DFT results

PBEsol on rescaled r2SCAN geometries run on Ru2Si (Pnma, #62), free-standing [010] NW (diameter 0.79 nm), Ru10Si5 per period, 15 atoms in total (remark: functionals differ widely on its moments) finished: maximum magnetic moment per atomic site = 0.70 Bohr magnetons, minimum local magnetic moment (negative if antiparallel to the largest) = -0.02 Bohr magnetons, sum of local magnetic moments per 15-atom cell = 2.68 Bohr magnetons